First-principles data

Mo(110)/BCC Ta(110) coincidence interface doped with Si, solute coverage 1 atom per 0.63 nm², 9:8 coincidence cell, 19.5° rotation, Ta strained 1.1% and 1.1%
functional: DFT (r2SCAN)
remark: not checked against measurements; an idealized interface, with no sites tried inside the Ta; an atom of the conductor has entered the other material
min E<sub>seg</sub> vs. substitutional solute in bulk Mo (E<sub>seg</sub> < 0: segregation favored): -0.97 eV

Mg impurity at the bcc-Mo Σ13(510)[001] STGB, solute at the most compressed Mo site of the GB, 1 atom per 0.76 nm²
functional: DFT (r2SCAN)
remark: this method missed its lab check
energy of the segregated solute minus that of the solute on a substitutional site in bulk Mo: 0.09 eV

Re at the coincidence interface of Mo(110) with TiN(001), one solute atom per 0.84 nm², matched at 12:10 surface cells, rotated by 26.2°, TiN strained by -1.9% and -4.1%
functional: DFT (r2SCAN)
remark: not checked against measurements; an idealized interface, with no sites tried inside the TiN
min E<sub>seg</sub> vs. substitutional solute in bulk Mo (E<sub>seg</sub> < 0: segregation favored): -0.25 eV

W at the Mo/SiO<sub>2</sub> coincidence phase boundary, (110) plane of Mo against the O-terminated (0001) plane of α-quartz SiO<sub>2</sub>, interfacial solute density of one atom per 1.19 nm², 17:6 surface cells in coincidence at 4.7°, SiO<sub>2</sub> side strained by -0.9% and -4.3%
functional: DFT (PBEsol)
remark: not checked against measurements; an idealized interface, with no sites tried inside the SiO2; the partner has distorted
min E<sub>seg</sub> vs. substitutional solute in bulk Mo (E<sub>seg</sub> < 0: segregation favored): -0.01 eV

Cu at the Mo(110)/α-Al<sub>2</sub>O<sub>3</sub>(0001) coincidence interface with Al-terminated α-Al<sub>2</sub>O<sub>3</sub>, interfacial solute density of one atom per 0.77 nm², 11:4 surface cells in coincidence at 7.1°, Al<sub>2</sub>O<sub>3</sub> side strained by 2.4% and -3.9%
functional: RPBE
remark: not checked against measurements; an idealized interface, with no sites tried inside the Al2O3; the cell's two interfaces act on each other across the thin layer
min E<sub>seg</sub> vs. substitutional solute in bulk Mo (E<sub>seg</sub> < 0: segregation favored): -1.18 eV